First-principles data

the reaction CH2C(C)CCCH* → CH2C(C)C* + CHC* on Ru(10-15) by RPBE//rev-vdW-DF2 => E_TS − E_IS, with the adsorbed reactant as initial state 1.17 eV
amorphous In-Ga-Zn oxide (In:Ga:Zn = 2:1:1), In atom (with a share of the trapped electrons; neighbours O at 2.14, 2.18, 2.18 and 2.35 Å; nearest metal In at 2.80 Å; 4.04 Å from the defect) at interstitial H (charge -1; as a hydroxyl; nearest metals In at 2.6 Å, In at 2.7 Å, Zn at 2.8 Å, Ga at 2.8 Å and Zn at 3.2 Å) by HSE06 on r²SCAN geometries (remark: such values missed their lab check, which had only other elements; a learned potential made the glass; it may ionize in a larger cell; metals trap two of the electrons, and in HSE06 such forms are almost never as stable as charge +1) => indium-115 quadrupolar coupling C_Q -233 MHz, EFG asymmetry parameter η 0.70
a single Cu adatom on Si(100)-(2×1), with one H on each dimer atom, unreacted with the surface by rev-vdW-DF2 (remark: the same calculation in r2SCAN+rVV10 missed its lab check; an atom lies within the surface) => −E_ads, relative to the free atom (positive for stable adsorption) 1.79 eV
beryllium–rhodium neutral-atom pair in isolation, lowest-energy state found, with respect to the isolated atoms by scalar-relativistic r²SCAN (remark: not checked against measurements) => E_int at R = 1.5 Å -0.603 eV, E_int at R = 1.6 Å -1.712 eV
vapor-phase H2O addition to MoOF4 producing Mo(OH)2F4 by r²SCAN-D4//ωB97X-D3(BJ) (remark: not checked against measurements) => activation enthalpy at 298 K relative to the separated reactants on the singlet surface 78.6 kJ mol⁻¹
extra Mo atom in PSG with P:Si = 1:8, cell average, taking the minimum-energy configuration from each cell by HSE06 on r²SCAN geometries (remark: not checked against measurements; the glass is a bond-switching model) => trap level E_t − E_v (3+/2+) 1.37 eV
a-InGaZnO (In:Ga:Zn = 1:2:1), O atom (neighbours Ga at 1.84 Å (which has 3 O), Zn at 2.11 Å (5 O), In at 2.17 Å (5 O), In at 2.35 Å (5 O); 2.35 Å from the defect) at an O vacancy (charge +1; the missing O was bonded to 1 In, 2 Ga and 1 Zn; nearest metals Ga at 1.9 Å, Zn at 2.0 Å, In at 2.3 Å, Ga at 2.5 Å and Ga at 3.1 Å) by HSE06 on r²SCAN geometries (remark: a learned potential made the glass; this form is never the stable one in HSE06) => site-projected s spin magnetisation (PAW sphere) 0.008 electrons, p-electron spin moment of the atom within its PAW sphere 0.071 electrons
hafnium zirconate (Pc), C-N pair (CO–NO), ordered phase of the alloy, minimum-energy defect configuration at each q by DD-r²SCAN (remark: not checked against measurements) => V_rel (q = 0) 3.3 Å^3